Mg₃Ir₂RuIn₃ [P6̄2m] by SevenNet-l3i5 (machine-learned potential) → incompressibility 113 GPa
MgCd₂Te₃ [Cmc2₁], under uniaxial strain of -2.25% in the [001] direction by r²SCAN → volume 34.5 Å3/atom